formula, space group, case, method, isotropic ¹³C hyperfine coupling constant [MHz], ¹³C anisotropic hyperfine parameter b (A∥ = a + 2b) [MHz], local spin population from Voronoi analysis [electrons], net s-electron spin within the atom's projector augmented-wave sphere [electrons], p-orbital spin population in the atom's PAW sphere [electrons]
4H-SiC, P6₃mc, "O_C–Al_Si center, 4H polytype, charge 0, spin 1/2, on the hexagonal site of C and the quasi-cubic site of Si, about C1 symmetry, nucleus: C with 4 Si at 1.87 to 1.89 Å, 4.6 Å from the atom with the most spin", hybrid DFT (HSE06), 19.6, 1.57, 0.017, 0.003, 0.008